{"formula": "ThNi", "sg": "Pnma, orthorhombic", "xc": "r²SCAN", "states at Fermi level with spin-orbit coupling [per eV per atom]": 0.80}
{"formula": "Cu2InAlSe4", "sg": "I-42m, tetragonal", "xc": "HSE", "calculated least direct gap [eV]": 1.18, "calculated band gap with spin-orbit coupling [eV]": 1.15}